Computed values

Compound  Case  Functional  Remark  Arrhenius parameter E_a for the forward rate constant at 250 °C [eV]  Logarithmic forward prefactor log10(ν_f/s⁻¹) at 250 °C  log10 k_fwd (k_fwd in s⁻¹) at 250 °C
hydroxylated wurtzite ZnO(0001), with 5.6 bridging OH per nm²  reaction C6H6N* + H* → aniline at a full inhibitor layer of aniline (bound by aniline + OH* → C6H6N* + H2O; 4.9 per nm²), 1.44 nm² cell  transition-state theory on r²SCAN+rVV10  this method missed its lab check on layers' densities and losses; the initial surface has a lower form; the polar slab has an unscreened field  1.73  13.0  -3.7